Task: estimate the r2SCAN meta-GGA result for Ge2 Pd1 Sc3 Zn3 (space group P-62m).
Answer: E_form -0.77 eV atom⁻¹

Task: estimate the r2SCAN meta-GGA result for Cu15 Sr2 Zn2 (space group R-3m).
Answer: E_form -0.04 eV atom⁻¹

Task: estimate the r2SCAN meta-GGA result for MgTi5S10 (space group P-1).
Answer: E_form -1.57 eV atom⁻¹

Q: What does r2SCAN meta-GGA give for Al1 Ca1 Ge2 (space group P-3m1)?
A: The E_form is -0.50 eV atom⁻¹.